Computed values

At the PET-OMat-S (machine-learned potential) level, IrZn2Cu4 (R3m) (remark: without LO-TO splitting) shows a top zone-centre optical mode of 244 cm⁻¹.
According to HSE06, Ti3Ru3IrPt2Sn3 (Imm2, #44) (+1.5% strain applied along the [100] axis) (remark: doubtful: the average over energy may be far from the value at the Fermi level itself, and can even change the other way) has a mean density of states in a window of roughly ±0.4 eV centred on EF of 0.226 states/eV per atom.